Simulation summary

According to r²SCAN+rVV10, L-SbOF (at a temperature of 300 K) has a phonon thermal conductivity in the a direction inside one 100 nm grain of 0.92 W/m-K, a lattice thermal conductivity along the b axis within a single 100 nm grain of 6.1 W/m-K and a grain-interior phonon thermal conductivity parallel to c at 100 nm grain size of 0.83 W/m-K.